First-principles data

Formula; Theory; Remark; Result
surface step CCHCHCHCHCC* + O* → CCHCHCCHCC* + OH* on the (10-15) face of ruthenium; harmonic transition-state theory on rev-vdW-DF2; "this method missed its lab check on barriers; the barrier may be far too high, as the path may not begin at the reactant's lowest pose"; "log10 k_fwd (s⁻¹ per site, unit coverages) at 200 °C -1.5; log10 k_fwd (s⁻¹ per site, unit coverages) at 300 °C 1.2; log10 k_fwd (s⁻¹ per site, unit coverages) at 400 °C 3.1; log10 k_b (s⁻¹ per site, unit coverages) at 300 °C 0.2"
formation of ring-opened SiSiSi* from cyclo[SiSiSi]* on molybdenum (321); harmonic transition-state theory on r2SCAN+rVV10//rev-vdW-DF2; "the same calculation in rev-vdW-DF2 missed its lab check on barriers; an adsorbate's atoms are at most weakly bonded to each other; the saddle has no imaginary mode on a rigid slab"; "log10 of the forward rate constant in s⁻¹ at 200 °C 11.1; log10 of the forward rate constant in s⁻¹ at 300 °C 11.3; log10 of the forward rate constant in s⁻¹ at 400 °C 11.5; log10 of the reverse rate coefficient in s⁻¹ at 300 °C -3.2"